Bi2SbS4 [No. 74], -1% uniaxial strain along [100] by r²SCAN → largest Bi–ligand distance in the first coordination shell 2.893 Å
Y8C2BiPb3 [No. 38], +1.6% biaxial strain in the (001) plane by r²SCAN → largest Bi–ligand distance in the first coordination shell 3.474 Å, ε_⊥ (normal to the (001) plane) -0.605 %
Li2Ba2BiSb [Imma], +2% biaxial strain in the (001) plane by HSE → largest Bi–ligand distance in the first coordination shell 3.019 Å, ε_⊥ (normal to the (001) plane) -1.526 %
Bi2RuO6 [No. 12], -0.8% biaxial strain in the (100) plane by r²SCAN → largest Bi–ligand distance in the first coordination shell 2.649 Å, ε_⊥ (normal to the (100) plane) 1.025 %
BiLuLa3Sb3 [No. 38], +0.75% biaxial strain in the (001) plane by r²SCAN → largest Bi–ligand distance in the first coordination shell 3.335 Å, ε_⊥ (normal to the (001) plane) -0.530 %
Bi-IV [No. 64], -1% uniaxial strain along [010] by GGA-PBEsol → largest Bi–ligand distance in the first coordination shell 3.719 Å, average transverse strain 0.364 %
BiCoLa2Ca [No. 74], +1% biaxial strain in the (001) plane by r²SCAN → largest Bi–ligand distance in the first coordination shell 3.803 Å, ε_⊥ (normal to the (001) plane) -0.609 %
Bi2Se3 [No. 12], at 2 GPa by HSE06+D3 → largest Bi–ligand distance in the first coordination shell 3.044 Å, volumetric strain -8.636 %
BiAs3Se6 [No. 11], -0.75% biaxial strain in the (001) plane by HSE → largest Bi–ligand distance in the first coordination shell 3.801 Å
La4Bi3Te [P2/c], -0.5% biaxial strain in the (100) plane by r²SCAN → largest Bi–ligand distance in the first coordination shell 3.312 Å, ε_⊥ (normal to the (100) plane) 0.509 %
BiCuO2 [No. 11], -2.25% biaxial strain in the (001) plane by GGA-PBEsol → largest Bi–ligand distance in the first coordination shell 2.671 Å, ε_⊥ (normal to the (001) plane) 3.119 %
AgIn8Bi2 [C2/m], -1.2% biaxial strain in the (100) plane by GGA-PBEsol → largest Bi–ligand distance in the first coordination shell 3.873 Å, ε_⊥ (normal to the (100) plane) 1.961 %
BiS2 [C2/m], -1.6% uniaxial strain along [001] by r²SCAN+D3(BJ) → largest Bi–ligand distance in the first coordination shell 3.386 Å, average transverse strain 0.232 %
Ba5Bi4 [Cmce], at 1 GPa by r²SCAN → largest Bi–ligand distance in the first coordination shell 3.579 Å, volumetric strain -3.345 %
In4P2BiSb [No. 25], -1% uniaxial strain along [100] by r²SCAN → largest Bi–ligand distance in the first coordination shell 2.855 Å, average transverse strain 0.266 %
Bi2Te3 [C2/m], at 0.5 GPa by rev-vdW-DF2 → largest Bi–ligand distance in the first coordination shell 3.368 Å, volumetric strain -1.848 %